Computed values

formula & space group & system & theory & remark & highest-frequency Γ mode without LO–TO splitting [cm^-1] \\
\hline
ordered Ti$_{0.5}$Hf$_{0.5}$Fe$_{2}$ & F$\bar{4}$3m & - & PET-OMat-S (machine-learned potential) & without LO-TO splitting & 369 \\
ScBiO3 & R3c & - & MACE-MPA-0+D3(BJ) (machine-learned potential) & without LO-TO splitting & 639 \\
Cs$_{2}$SnI$_{6}$ & Fm$\bar{3}$m & (110) biaxial strain, ε = -1% & MACE-MPA-0 (machine-learned potential) & without LO-TO splitting & 149 \\
ordered CdSe$_{0.5}$Te$_{0.5}$ & P$\bar{4}$m2 & - & MACE-MPA-0 (machine-learned potential) & without LO-TO splitting & 148 \\